Within DFT-PBE, ordered Ta$_{0.5}$Nb$_{0.5}$Co$_2$ [P$\bar{6}$m2] (+1.6% biaxial strain in the (0001) plane) is found to have an out-of-plane strain normal to (0001) of -1.176 %.
Within DFT-PBE, Ti$_4$C$_3$N [R$\bar{3}$m] (-2.25% biaxial strain in the (0001) plane) is found to have an out-of-plane strain normal to (0001) of 1.160 %.
Within DFT-PBEsol, rhombohedral TaBiBa$_2$O$_6$ (+1% biaxial strain in the (0001) plane) is found to have an out-of-plane strain normal to (0001) of -0.955 %.
In3AlGa2P6 [P31m] (+2% biaxial strain in the (0001) plane) was studied in DFT-PBEsol, where its out-of-plane strain normal to (0001) equals -0.952 %.
CuAuLi$_4$Sb$_2$ [R3m] (+3% biaxial strain in the (0001) plane) was studied in DFT-PBEsol, where its out-of-plane strain normal to (0001) equals -0.805 %.
Mo2Re2S7Se [P3m1] (+3% biaxial strain in the (0001) plane) was studied in PBE+D3(BJ), where its out-of-plane strain normal to (0001) equals -1.666 %.
Within PBE+D3(BJ), MoWS4 [P-6m2] (-2% biaxial strain in the (0001) plane) is found to have an out-of-plane strain normal to (0001) of 0.678 %.
Within PBE+D3(BJ), ordered InSe$_{0.5}$S$_{0.5}$ [P$\bar{6}$m2] (+1% biaxial strain in the (0001) plane) is found to have an out-of-plane strain normal to (0001) of -0.709 %.
CdB$_2$HfO$_6$ [R$\bar{3}$] (+2.4% biaxial strain in the (0001) plane) was studied in DFT-PBEsol, where its out-of-plane strain normal to (0001) equals -2.905 %.
Within DFT-PBE, ordered Sn$_{0.25}$Si$_{0.25}$Ge$_{0.5}$ [R3m] (+2% biaxial strain in the (0001) plane) is found to have an out-of-plane strain normal to (0001) of -0.756 %.
Within PBE+D3(BJ), WTaS$_2$Se$_2$ [P3m1] (-1.5% biaxial strain in the (0001) plane) is found to have an out-of-plane strain normal to (0001) of 0.417 %.
ordered Ta$_{0.6}$Nb$_{0.4}$C [R$\bar{3}$m] (+0.5% biaxial strain in the (0001) plane) was studied in DFT-PBEsol, where its out-of-plane strain normal to (0001) equals -0.363 %.
SnTa$_3$S$_6$ [P6$_3$/mcm] (-1% biaxial strain in the (0001) plane) was studied in DFT-PBE, where its out-of-plane strain normal to (0001) equals 0.476 %.
Within DFT-PBEsol, SnNi$_2$Sc$_2$S [R3m] (+1% biaxial strain in the (0001) plane) is found to have an out-of-plane strain normal to (0001) of -0.633 %.
Within rev-vdW-DF2, GeScSbTe$_4$ [R3m] (-1.6% biaxial strain in the (0001) plane) is found to have an out-of-plane strain normal to (0001) of 1.561 %.
Within DFT-PBEsol, Al$_3$Cu$_3$Co [R3m] (+2.4% biaxial strain in the (0001) plane) is found to have an out-of-plane strain normal to (0001) of -1.325 %.
β-gallium(II) selenide [P6$_3$/mmc] (-2.4% biaxial strain in the (0001) plane) was studied in PBE+D3(BJ), where its out-of-plane strain normal to (0001) equals 1.253 %.
rhombohedral lanthanum aluminum oxide (-1% biaxial strain in the (0001) plane) was studied in DFT-PBEsol, where its out-of-plane strain normal to (0001) equals 0.489 %.
Within DFT-PBE, delta-molybdenum mononitride [P6$_3$mc] (+1% biaxial strain in the (0001) plane) is found to have an out-of-plane strain normal to (0001) of -0.613 %.
Within DFT-PBEsol, Sc$_2$YN$_3$ [P$\bar{3}$m1] (-4.5% biaxial strain in the (0001) plane) is found to have an out-of-plane strain normal to (0001) of 2.209 %.
Within DFT (LDA), 4H-SiC [P63mc] (+2.25% biaxial strain in the (0001) plane) is found to have an out-of-plane strain normal to (0001) of -0.450 %.
Within DFT-PBEsol, Ni$_2$PtMn$_3$Sb$_3$ [P3m1] (-2% biaxial strain in the (0001) plane) is found to have an out-of-plane strain normal to (0001) of 2.046 %.
Within DFT-r2SCAN, Al$_2$Ta$_7$TiC$_6$ [P3m1] (-0.5% biaxial strain in the (0001) plane) is found to have an out-of-plane strain normal to (0001) of 0.356 %.
Within DFT-PBEsol, CuCo$_2$ [P$\bar{3}$m1] (-1.5% biaxial strain in the (0001) plane) is found to have an out-of-plane strain normal to (0001) of 0.854 %.